| Crystal | Theory | Result |
|---|---|---|
| rhombohedral KNdTe$_{2}$ (10-14)/tetragonal SnO$_{2}$ (100) junction | r2SCAN+rVV10 | work of interfacial separation 1.02 J/m2; shortest distance across the interface 2.33 angstrom; interfacial dipole -1.35 eV |
| hexagonal Mg (10-11)/orthorhombic V$_{6}$Si$_{5}$ (010) junction | r2SCAN+rVV10 | work of interfacial separation 2.30 J/m2; shortest distance across the interface 2.62 angstrom; contact potential difference -0.948 eV |